Task: estimate the r²SCAN molecular dynamics result for the recoil ejection of OH from the surface of hydroxylated MgO(111), with 13.1 bridging OH per nm² (6.9 eV center-of-mass recoil of OH along the outward normal, with its O atom 0.96 Å below the highest atom and 3 O-Mg bonds to the substrate, cell area 0.91 nm², T = 0 K, one trajectory) (remark: the fragment may still share charge with the slab where its flight was stopped).
Answer: maximum pull-back force F_max(OH) 2.47 eV/Å, outward z-displacement of OH at the point of maximum force 0.63 Å, angle of departure from the surface normal as the recoiling OH comes clear 0 deg, lateral KE of the ejected OH as it comes clear 0.00 eV, E_kin (rot. + vib.) of the outgoing OH as it escapes the surface 0.00 eV and total kinetic energy of the slab atoms at the moment the OH comes clear 0.51 eV